DFT results

Formula, Space group, System, Functional, "Near-Fermi-level density of states (DOS, window half-width ≈ 0.2 eV) [states/eV per atom]", Mean Fermi speed [10⁵ m/s]
NbCu2, I4/mmm, on the lattice of NbPt2, r²SCAN, 0.994, 2.896